Relaxed structures from a DFT study of P on B's site at the B core of the 30° Shockley partial in BP (F-43m)

They can include metastable forms and reference structures, such as a clean host or a free molecule. Learned potentials proposed many of the starting structures, and made any amorphous part.

The defect in the dipole's cell (B287P289, charge +1, net moment 1 μB), relaxed in r2SCAN:
576
Lattice="17.1489 -15.7539 0.7958 16.2748 15.7539 -0.6512 0 0 12.8304" pbc="T T T"
P 10.005 7.539 -0.247
B 11.877 8.188 -0.157
B 22.993 8.188 -0.194
P 13.768 4.908 -0.102
P 19.33 4.91 -0.079
B 15.621 5.561 -0.08
B 21.168 5.572 -0.121
P 15.606 7.525 -0.095
P 21.153 7.526 -0.133
B 17.46 8.177 -0.09
P 17.467 10.14 -0.071
P 11.895 10.164 -0.141
B 13.77 10.807 -0.081
B 19.318 10.79 -0.088
P 17.537 2.289 -0.01
B 13.814 2.944 -0.047
B 19.371 2.95 -0.034
P 13.821 12.775 -0.023
P 19.344 12.753 -0.038
B 15.695 13.431 0.005
P 10.333 -0.368 0.145
P 15.785 -0.334 0.088
B 12.124 0.313 0.076
B 17.613 0.325 0.071
B 10.366 -2.345 0.242
B 21.459 -2.286 0.214
P 23.417 -5.55 0.361
B 8.578 -5.028 0.378
B 25.29 -4.864 0.45
P 8.58 -3.116 0.373
P 25.293 -2.856 0.402
P 6.719 -5.63 0.469
B 4.908 -2.349 0.571
B 27.232 -2.268 0.7
P 4.961 -0.353 0.702
B 3.181 0.332 0.782
P 27.549 -0.322 0.931
P 32.977 -0.336 0.918
B 31.163 0.338 0.952
P 3.368 2.31 0.954
B 5.267 2.951 1.03
P 5.306 4.922 1.1
B 27.632 3.02 1.207
P 27.628 4.972 1.25
B 7.188 5.551 1.255
B 9.068 8.212 1.323
P 9.144 2.24 1.429
P 25.773 2.514 1.399
P 10.961 4.901 1.423
B 23.93 5.607 1.381
P 23.922 7.549 1.383
B 11.001 2.929 1.489
B 22.131 2.968 1.516
P 16.556 4.906 1.533
P 22.099 4.927 1.472
B 12.823 5.561 1.482
B 18.401 5.561 1.524
P 12.813 7.532 1.463
P 18.384 7.521 1.51
B 14.676 8.182 1.504
B 20.229 8.173 1.482
P 14.69 10.149 1.524
P 20.231 10.128 1.497
B 16.552 10.8 1.542
P 7.675 -0.543 1.597
P 14.758 2.287 1.583
P 20.306 2.297 1.573
B 16.601 2.944 1.582
P 16.595 12.766 1.597
B 18.451 13.424 1.591
P 14.978 -13.432 1.743
B 16.832 -12.771 1.74
P 23.882 -0.352 1.678
P 13.022 -0.344 1.713
P 18.562 -0.331 1.679
B 9.384 0.291 1.715
B 14.851 0.323 1.683
B 20.391 0.334 1.653
P 16.872 -10.807 1.802
B 18.731 -10.155 1.821
B 13.196 -10.14 1.848
P 18.744 -8.189 1.847
B 15.037 -7.531 1.841
P 15.019 -5.571 1.832
B 16.863 -4.915 1.823
P 11.287 -2.981 1.848
P 16.817 -2.953 1.778
B 13.11 -2.307 1.789
B 18.659 -2.295 1.778
P 13.192 -8.185 1.869
B 20.606 -7.54 1.889
P 20.593 -5.572 1.873
B 11.319 -4.94 1.886
B 22.453 -4.917 1.933
P 22.401 -2.953 1.871
B 24.26 -2.274 1.927
P 24.352 -8.211 2.03
B 9.497 -7.566 1.968
P 9.49 -5.623 1.974
B 7.65 -2.439 1.964
P 26.231 -5.549 2.097
B 5.799 -4.983 2.095
P 5.812 -3.038 2.126
P 25.759 0.468 2.098
B 28.114 -4.923 2.248
P 28.157 -2.95 2.311
B 6.03 0.294 2.276
B 30.058 -2.312 2.385
P 2.273 -0.343 2.369
B 0.458 0.332 2.411
P 30.247 -0.33 2.545
B 28.459 0.348 2.611
P 6.216 2.259 2.626
P 28.52 2.34 2.773
B 8.132 2.867 2.94
P 8.133 4.87 2.903
B 26.701 5.613 2.882
B 24.826 3.116 3.009
P 24.836 5.024 2.986
B 10.005 5.549 2.992
P 10.004 7.539 2.961
B 22.999 8.181 3.014
P 11.958 2.276 3.141
P 23.038 2.335 3.13
P 13.765 4.907 3.106
P 19.334 4.909 3.128
B 15.62 5.56 3.127
B 21.173 5.57 3.087
P 15.606 7.525 3.112
P 21.155 7.525 3.074
B 11.876 8.19 3.051
B 17.46 8.177 3.117
P 17.471 10.141 3.135
P 11.892 10.167 3.07
B 13.766 10.808 3.129
B 19.324 10.793 3.118
P 17.542 2.288 3.197
B 13.809 2.941 3.163
B 19.376 2.948 3.175
P 13.812 12.776 3.192
P 19.361 12.757 3.166
B 15.685 13.431 3.217
P 17.733 -13.437 3.333
P 15.8 -0.333 3.293
P 21.261 -0.323 3.309
B 12.066 0.313 3.304
B 17.63 0.325 3.276
B 23.044 0.355 3.27
B 14.083 -12.76 3.377
B 19.605 -12.776 3.36
P 14.106 -10.799 3.434
P 19.653 -10.811 3.426
B 15.955 -10.148 3.417
P 15.961 -8.186 3.441
B 17.813 -7.534 3.447
P 17.797 -5.57 3.437
B 14.089 -4.921 3.437
P 14.047 -2.96 3.395
P 19.599 -2.954 3.409
B 15.88 -2.297 3.371
B 21.443 -2.287 3.435
P 10.232 -0.375 3.375
B 21.526 -10.167 3.488
P 10.427 -8.201 3.547
P 21.544 -8.192 3.509
B 12.267 -7.538 3.486
P 12.252 -5.584 3.478
B 19.649 -4.918 3.459
B 10.352 -2.332 3.453
B 23.415 -7.541 3.601
P 23.415 -5.554 3.572
B 8.554 -4.964 3.591
P 8.541 -3.003 3.588
P 25.293 -2.875 3.619
P 6.717 -5.624 3.677
B 25.289 -4.874 3.656
B 4.941 -2.351 3.775
B 27.228 -2.267 3.909
P 5.082 -0.373 3.883
B 3.253 0.322 3.96
P 32.95 -0.336 4.145
B 25.762 0.541 4.101
P 27.489 -0.303 4.201
B 31.129 0.338 4.191
P 3.381 2.303 4.153
B 5.274 2.942 4.226
P 5.311 4.917 4.303
B 27.619 3.033 4.412
P 25.786 2.428 4.53
P 27.627 4.973 4.459
B 7.191 5.549 4.461
B 9.068 8.212 4.532
P 9.119 2.23 4.646
P 10.955 4.896 4.632
B 23.926 5.613 4.619
P 23.92 7.553 4.608
B 10.988 2.92 4.699
B 22.123 2.97 4.739
P 16.556 4.906 4.74
P 22.095 4.929 4.689
B 12.82 5.557 4.689
B 18.401 5.56 4.73
P 12.812 7.529 4.67
P 18.383 7.52 4.717
B 14.676 8.179 4.71
B 20.228 8.171 4.689
P 14.692 10.147 4.73
P 20.228 10.125 4.706
B 16.554 10.799 4.747
P 24.127 -0.281 4.825
P 14.761 2.287 4.787
P 20.299 2.297 4.792
B 16.602 2.944 4.788
P 16.599 12.765 4.8
B 18.457 13.423 4.792
P 13.039 -0.343 4.902
P 18.546 -0.332 4.909
B 14.861 0.323 4.878
B 20.362 0.333 4.896
P 14.969 -13.432 4.962
B 16.827 -12.77 4.953
P 16.869 -10.806 5.012
B 18.73 -10.153 5.03
P 15.018 -5.571 5.042
B 16.861 -4.916 5.033
P 11.291 -2.982 5.048
P 16.814 -2.953 4.989
B 13.114 -2.307 4.991
B 18.653 -2.296 4.991
B 9.277 0.279 4.984
B 13.192 -10.137 5.056
P 13.192 -8.184 5.078
P 18.745 -8.186 5.055
B 15.036 -7.53 5.05
B 20.608 -7.534 5.097
P 20.599 -5.563 5.082
B 11.321 -4.941 5.087
B 22.463 -4.901 5.141
P 22.429 -2.926 5.078
B 24.295 -2.234 5.131
P 24.353 -8.213 5.237
B 9.497 -7.566 5.165
P 9.492 -5.625 5.162
P 26.229 -5.549 5.308
B 5.794 -4.987 5.307
B 7.625 -2.432 5.26
P 5.8 -3.046 5.351
B 28.11 -4.918 5.46
P 28.145 -2.942 5.531
B 5.919 0.312 5.547
B 30.044 -2.308 5.601
P 2.302 -0.344 5.552
B 0.484 0.332 5.598
P 7.617 -0.539 5.661
P 30.174 -0.325 5.784
P 6.193 2.271 5.847
B 28.337 0.366 5.873
P 28.48 2.341 5.99
P 8.129 4.873 6.113
B 26.702 5.609 6.092
B 8.122 2.876 6.152
B 24.886 2.984 6.208
P 24.865 4.949 6.189
B 10.003 5.549 6.2
P 10.005 7.538 6.168
B 22.992 8.19 6.222
P 11.968 2.277 6.345
P 23.069 2.319 6.332
P 13.768 4.908 6.313
P 19.329 4.911 6.337
B 15.621 5.561 6.334
B 21.166 5.573 6.296
P 15.606 7.525 6.319
P 21.152 7.526 6.283
B 11.877 8.187 6.257
B 17.46 8.176 6.324
P 17.468 10.139 6.343
P 11.895 10.163 6.274
B 13.77 10.806 6.333
B 19.318 10.79 6.326
B 23.19 0.361 6.438
P 17.535 2.288 6.407
B 13.814 2.944 6.368
B 19.368 2.951 6.385
P 13.82 12.772 6.394
P 19.346 12.752 6.375
B 15.695 13.43 6.419
P 17.742 -13.438 6.536
P 15.782 -0.334 6.506
P 21.351 -0.32 6.49
B 12.125 0.313 6.491
B 17.608 0.324 6.491
B 14.061 -12.765 6.591
B 19.612 -12.778 6.562
P 14.099 -10.802 6.644
P 19.656 -10.812 6.631
B 15.951 -10.149 6.626
P 15.961 -8.186 6.649
P 17.8 -5.568 6.644
B 14.084 -4.92 6.645
P 14.041 -2.959 6.604
P 19.609 -2.948 6.614
B 15.874 -2.298 6.58
B 21.459 -2.282 6.638
P 10.334 -0.368 6.56
B 21.529 -10.169 6.693
P 21.546 -8.192 6.716
B 12.264 -7.538 6.694
B 17.814 -7.532 6.655
P 12.247 -5.583 6.687
B 19.653 -4.913 6.666
B 10.367 -2.345 6.657
P 10.421 -8.197 6.756
B 23.416 -7.54 6.808
P 23.417 -5.551 6.78
B 8.578 -5.028 6.793
P 8.58 -3.116 6.788
P 25.291 -2.864 6.831
P 6.719 -5.629 6.884
B 25.288 -4.867 6.867
B 4.909 -2.349 6.984
B 27.211 -2.254 7.137
P 4.965 -0.354 7.112
B 3.186 0.332 7.192
P 32.979 -0.337 7.331
B 31.164 0.336 7.372
P 3.37 2.31 7.368
B 5.268 2.951 7.444
P 27.372 -0.284 7.492
P 5.307 4.922 7.515
B 27.603 3.026 7.642
P 27.622 4.967 7.672
B 7.189 5.551 7.67
B 9.069 8.211 7.738
P 9.144 2.24 7.845
P 25.771 2.398 7.839
P 10.961 4.901 7.838
B 23.928 5.615 7.799
P 23.921 7.553 7.8
B 11.001 2.929 7.904
B 22.132 2.971 7.933
P 16.555 4.907 7.949
P 22.099 4.929 7.888
B 12.823 5.561 7.897
B 18.4 5.562 7.939
P 12.813 7.531 7.877
P 18.384 7.521 7.925
B 14.677 8.181 7.918
B 20.229 8.174 7.898
P 14.692 10.147 7.938
P 20.231 10.128 7.912
P 7.676 -0.543 8.011
P 14.757 2.287 7.999
P 20.308 2.298 7.989
B 16.599 2.944 7.997
B 16.554 10.799 7.956
P 16.598 12.764 8.01
B 18.455 13.424 8.004
P 13.021 -0.343 8.129
P 18.562 -0.33 8.097
P 24.071 -0.276 8.1
B 9.384 0.291 8.13
B 14.848 0.323 8.1
B 20.39 0.334 8.072
P 14.978 -13.433 8.162
B 16.833 -12.77 8.156
P 16.872 -10.807 8.217
B 18.732 -10.154 8.236
P 15.019 -5.571 8.248
B 16.863 -4.914 8.239
P 16.817 -2.952 8.194
B 13.109 -2.307 8.205
B 18.659 -2.294 8.194
B 13.189 -10.139 8.266
P 13.191 -8.185 8.285
P 18.746 -8.187 8.262
B 15.036 -7.53 8.257
B 20.608 -7.536 8.304
P 20.599 -5.565 8.289
B 11.319 -4.939 8.301
B 22.46 -4.902 8.348
P 11.287 -2.98 8.263
P 22.426 -2.93 8.285
B 24.279 -2.233 8.344
P 24.353 -8.211 8.445
B 9.496 -7.563 8.384
P 9.49 -5.622 8.39
B 7.65 -2.439 8.378
B 25.764 0.535 8.401
P 26.233 -5.551 8.512
B 5.799 -4.982 8.51
P 5.812 -3.038 8.54
B 28.118 -4.924 8.662
P 28.161 -2.952 8.725
B 6.031 0.294 8.69
B 30.064 -2.314 8.799
P 2.284 -0.343 8.777
B 0.476 0.332 8.816
P 30.261 -0.335 8.958
B 28.48 0.339 9.026
P 6.217 2.259 9.04
P 28.524 2.332 9.183
P 8.133 4.87 9.318
B 26.7 5.618 9.297
B 8.132 2.867 9.355
B 24.839 3.116 9.403
P 24.84 5.017 9.392
B 10.005 5.549 9.408
P 10.005 7.539 9.376
B 22.998 8.183 9.429
P 23.054 2.335 9.537
P 13.765 4.907 9.522
P 19.333 4.91 9.543
B 15.62 5.561 9.542
B 21.172 5.572 9.501
P 15.606 7.525 9.527
P 21.155 7.526 9.49
B 11.877 8.188 9.466
B 17.46 8.178 9.532
P 11.896 10.164 9.482
B 13.771 10.805 9.543
B 19.324 10.793 9.533
B 23.086 0.356 9.646
P 11.958 2.276 9.557
P 17.542 2.289 9.612
B 13.808 2.941 9.578
B 19.376 2.95 9.588
P 17.471 10.141 9.55
P 13.822 12.772 9.602
P 19.361 12.758 9.58
B 15.694 13.43 9.628
P 17.74 -13.438 9.745
P 15.799 -0.333 9.708
P 21.297 -0.317 9.705
B 12.064 0.313 9.72
B 17.628 0.326 9.69
B 14.084 -12.76 9.793
B 19.608 -12.775 9.773
P 14.107 -10.8 9.848
P 19.655 -10.81 9.84
B 15.955 -10.147 9.832
P 14.047 -2.959 9.81
P 19.607 -2.95 9.821
B 15.879 -2.297 9.786
B 21.453 -2.28 9.844
P 10.231 -0.375 9.79
B 21.528 -10.166 9.902
P 15.963 -8.185 9.856
P 21.546 -8.19 9.924
B 12.266 -7.536 9.901
B 17.815 -7.532 9.862
P 12.252 -5.583 9.893
P 17.799 -5.568 9.851
B 14.089 -4.92 9.852
B 19.652 -4.914 9.873
B 10.351 -2.331 9.869
P 10.427 -8.2 9.962
B 23.417 -7.538 10.015
P 23.42 -5.55 9.985
B 8.553 -4.963 10.006
P 8.54 -3.002 10.004
P 25.308 -2.873 10.024
P 6.716 -5.623 10.093
B 25.295 -4.87 10.07
B 4.941 -2.351 10.191
B 27.243 -2.268 10.322
P 5.083 -0.372 10.298
B 25.813 0.527 10.3
B 3.255 0.322 10.375
P 32.979 -0.337 10.545
P 27.504 -0.301 10.571
B 31.177 0.336 10.581
P 3.382 2.303 10.567
B 5.275 2.943 10.641
P 5.312 4.918 10.718
B 27.625 3.03 10.815
P 25.804 2.386 10.891
P 27.63 4.969 10.867
B 7.191 5.55 10.876
B 9.069 8.213 10.947
P 10.955 4.896 11.048
B 23.928 5.612 11.022
P 23.922 7.552 11.022
P 9.118 2.23 11.061
B 10.988 2.92 11.115
B 22.129 2.971 11.141
P 22.098 4.929 11.101
B 12.82 5.558 11.105
B 18.401 5.561 11.145
P 12.812 7.529 11.085
P 18.383 7.52 11.132
B 14.676 8.18 11.126
B 20.228 8.172 11.105
P 14.692 10.147 11.146
P 20.228 10.125 11.122
P 24.184 -0.273 11.184
P 14.761 2.287 11.203
P 20.304 2.298 11.201
B 16.602 2.945 11.202
P 16.556 4.907 11.155
B 16.554 10.8 11.163
P 16.6 12.765 11.215
B 18.458 13.424 11.208
P 13.039 -0.342 11.317
P 18.553 -0.331 11.316
B 14.86 0.323 11.293
B 20.373 0.335 11.288
P 14.984 -13.434 11.369
B 16.834 -12.768 11.365
P 16.873 -10.805 11.425
B 18.732 -10.151 11.445
B 16.862 -4.915 11.447
P 16.816 -2.952 11.402
B 13.113 -2.307 11.406
B 18.656 -2.295 11.402
B 9.275 0.279 11.399
B 13.194 -10.136 11.469
P 13.193 -8.183 11.492
P 18.747 -8.185 11.47
B 15.037 -7.529 11.465
B 20.61 -7.533 11.512
P 15.019 -5.57 11.456
P 20.602 -5.562 11.495
B 11.321 -4.94 11.502
P 11.291 -2.981 11.463
P 22.437 -2.922 11.485
B 24.304 -2.226 11.53
B 9.497 -7.565 11.579
P 9.492 -5.624 11.577
B 22.466 -4.898 11.553
P 24.354 -8.211 11.652
P 26.232 -5.547 11.72
B 5.793 -4.987 11.723
B 7.624 -2.432 11.676
P 5.799 -3.045 11.767
B 28.116 -4.922 11.871
P 28.161 -2.948 11.931
B 30.06 -2.309 12.006
P 2.304 -0.343 11.969
B 0.488 0.333 12.013
B 5.916 0.313 11.964
P 7.615 -0.539 12.079
P 30.234 -0.327 12.156
B 28.435 0.362 12.188
P 6.192 2.272 12.263
P 28.505 2.333 12.376
P 8.128 4.874 12.529
B 26.707 5.607 12.499
B 8.121 2.876 12.568
B 24.885 2.968 12.573
P 24.87 4.947 12.592
B 10.003 5.549 12.616
P 23.067 2.32 12.738
B 23.192 0.367 12.795
P 11.968 2.277 12.76
P 21.346 -0.322 12.885
P 17.744 -13.437 12.95
B 14.074 -12.763 12.996
B 19.613 -12.778 12.977
P 19.657 -10.812 13.045
B 15.954 -10.148 13.039
P 14.042 -2.959 13.018
P 19.607 -2.949 13.026
B 15.875 -2.298 12.994
P 14.105 -10.801 13.053
B 21.53 -10.169 13.108
P 15.962 -8.185 13.063
P 21.546 -8.192 13.13
B 12.265 -7.539 13.108
B 17.815 -7.532 13.069
P 12.247 -5.583 13.101
P 17.8 -5.568 13.058
B 14.085 -4.92 13.06
B 19.654 -4.914 13.079
P 10.422 -8.197 13.169
B 23.417 -7.54 13.223
